First-principles data

## InCu2GaO4 (P2/m)
MACE-MPA-0 (machine-learned potential) results
lowest zone-centre optic mode frequency (negative when imaginary): 78.86 cm^-1